Calculated properties

| compound | system | method | remark | Arrhenius E_a of the reaction from the adsorbed state at 250 °C [eV] | log k (base 10, k in s⁻¹) for the surface reaction from the adsorbed state at 250 °C | log10 of the rate constant of the reverse reaction in s⁻¹ at 250 °C | log10 of the probability of reaction per gas-surface collision at 250 °C |
|---|---|---|---|---|---|---|---|
| amorphous SiO2 with a methylated surface, used as a model of SiOCH, having 2.8 Si-CH3 and 1.4 OH per square nanometer | reaction O-H* + HfCp(OMe)3 → O-Hf(C5H5)(OMe)2* + MeOH (HfCp(OMe)3 = (cyclopentadienyl)trimethoxohafnium), surface cell area 1.45 nm², p = 10 Pa | transition-state theory on optB88-vdW//r2SCAN+rVV10 | r2SCAN+rVV10 missed its lab check on sticking probabilities; one patch of a glass that a learned potential made; the slab may have a lower form | 0.10 | 12.1 | 8.9 | 0.0 |